At the DD-r2SCANH level, a neutral Cl vacancy in KCdBiCl6 (P312) (27-atom cell) shows a theoretical occupied-unoccupied gap of 3.690 eV, a net spin magnetisation per cell of 1 μ_B and a highest spin moment of any atom of 0.452 μ_B. According to PBE0-1/3, Pd substituting for Fe in LiLa2FeO6 (R-3) (1 in 4) (remark: not the ground state) has a theoretical occupied-unoccupied gap of 2.064 eV, a net spin magnetisation per cell of 10 μ_B and a highest spin moment of any atom of 2.857 μ_B.